* Ta3V5Mo4Os4 (space group P-43m): OFR2 (remark: doubtful: it includes the strain energy of another functional's geometry) energy of mixing ΔE_mix (reference states: Ta2MoOs and V2MoOs, both in space group Fm-3m) 42.11 meV atom⁻¹